| Crystal | Space group | Case | Functional | Result |
|---|---|---|---|---|
| Ti3ZnN2 | P63/mmc | neutral Zn vacancy, 48-atom cell, from the pure elements | SevenNet-l3i5 (machine-learned potential) | formation energy 2.09 eV |
| ScInN2 | P3m1 | (11-20) surface, 7.1 Å film | r2SCAN+D3(BJ)-ATM | ionization potential 4.66 eV |
| Cd₄HgS₄Se | Cm | neutral point defect V_S (site 2 of 4), 30-atom cell | LAK | calculated widest gap near the Fermi level 1.244 eV; calculated gap between filled and empty levels 1.244 eV |
| Ba₂UCoO₆ | Fm3̄m | point defect S_O, 1 in 24 | r²SCAN | net spin moment of the cell 12 μB; largest spin moment on one atom 2.518 μB |